Computed values

Sn3GeO8 (Immm), interstitial Mg
functional: the study of a defect (r2SCAN, against HSE06's band edges)
ΔE_f of the defect at midgap under optimal growth conditions for its formation: -0.14 eV
interstitial E_f at E_F = E_g/2 (elemental chemical potential): -3.71 eV

Ta2W2O11 (R-3m), interstitial Na
functional: the study of a defect (r2SCAN+rVV10, against HSE06's band edges)
ΔE_f of the defect at midgap under optimal growth conditions for its formation: -1.22 eV
interstitial E_f at E_F = E_g/2 (elemental chemical potential): -3.90 eV
E_form (lowest-energy defect site, midgap E_F, growth conditions favouring the defect): -1.22 eV

RbNa2Bi (Pmmn), interstitial H
functional: the study of a defect (r2SCAN+rVV10, against HSE06's band edges)
ΔE_f of the defect at midgap under optimal growth conditions for its formation: 0.95 eV

zinc-blende BeS (F-43m), Te on S's site
functional: the study of a defect (r2SCAN, against HSE06's band edges, with one trapped carrier's self-interaction removed)
ΔE_f of the defect at midgap under optimal growth conditions for its formation: 0.94 eV

monoclinic Ba2Bi2O5 (P21/c, No. 14), interstitial Zn
functional: the study of a defect (r2SCAN, against HSE06's band edges)
ΔE_f of the defect at midgap under optimal growth conditions for its formation: 1.21 eV
interstitial E_f at E_F = E_g/2 (elemental chemical potential): 0.36 eV

1T-zirconium disulfide, Fe replacing Zr
functional: the study of a defect (r2SCAN+rVV10, against HSE06's band edges)
ΔE_f of the defect at midgap under optimal growth conditions for its formation: 1.43 eV

monoclinic LaMo2SbO9 (C2/c, No. 15), Ni replacing Sb
functional: the study of a defect (r2SCAN, against HSE06's band edges)
ΔE_f of the defect at midgap under optimal growth conditions for its formation: 1.78 eV

cubic ordered Mg0.25Cd0.75Te (P-43m, No. 215), interstitial Cl
functional: the study of a defect (r2SCAN+rVV10, against HSE06's band edges)
ΔE_f of the defect at midgap under optimal growth conditions for its formation: 2.00 eV
interstitial E_f at E_F = E_g/2 (elemental chemical potential): -0.36 eV